Calculated properties

Calculations on orthorhombic KTlTe (space group Pnma) with r2SCAN+rVV10 yield an average atomic basin volume of potassium from Bader analysis of 23.5 Å³, an average atomic basin volume of thallium from Bader analysis of 36.1 Å³ and an average atomic basin volume of tellurium from Bader analysis of 51.0 Å³.

With DFT-r2SCAN, we obtain for AgAu6Sn (space group P-6m2) an average atomic basin volume of silver from Bader analysis of 15.6 Å³, an average atomic basin volume of gold from Bader analysis of 18.8 Å³ and an average atomic basin volume of tin from Bader analysis of 16.4 Å³.

Calculations on cubic TiNiAuAl (space group F-43m) with DFT-r2SCAN yield an average atomic basin volume of titanium from Bader analysis of 9.8 Å³, an average atomic basin volume of nickel from Bader analysis of 16.1 Å³, an average atomic basin volume of gold from Bader analysis of 24.6 Å³ and an average atomic basin volume of aluminum from Bader analysis of 7.8 Å³.

Calculations on rhombohedral lanthanum(III) selenide (space group R-3c) with r2SCAN+rVV10 yield an average atomic basin volume of lanthanum from Bader analysis of 23.0 Å³ and an average atomic basin volume of selenium from Bader analysis of 39.9 Å³.

With r2SCAN+rVV10, we obtain for cubic Cs$_{2}$NaCmBr$_{6}$ (space group Fm-3m) an average atomic basin volume of cesium from Bader analysis of 41.7 Å³, an average atomic basin volume of sodium from Bader analysis of 8.8 Å³, a mean Bader volume per curium atom of 19.5 Å³ and an average atomic basin volume of bromine from Bader analysis of 41.6 Å³.

Calculations on orthorhombic CuPSe (space group Pnma) with DFT-r2SCAN yield an average atomic basin volume of copper from Bader analysis of 14.5 Å³, an average atomic basin volume of phosphorus from Bader analysis of 18.8 Å³ and an average atomic basin volume of selenium from Bader analysis of 24.7 Å³.

Calculations on orthorhombic BiSc$_{6}$Se$_{4}$ (space group Cmcm) with DFT-r2SCAN yield an average atomic basin volume of bismuth from Bader analysis of 41.7 Å³, an average atomic basin volume of scandium from Bader analysis of 13.4 Å³ and an average atomic basin volume of selenium from Bader analysis of 29.2 Å³.

Calculations on rhombohedral AgBi$_{2}$TeS$_{3}$ (space group R-3m) with r2SCAN+rVV10 yield an average atomic basin volume of silver from Bader analysis of 21.9 Å³, an average atomic basin volume of bismuth from Bader analysis of 22.5 Å³, an average atomic basin volume of tellurium from Bader analysis of 40.1 Å³ and an average atomic basin volume of sulfur from Bader analysis of 27.9 Å³.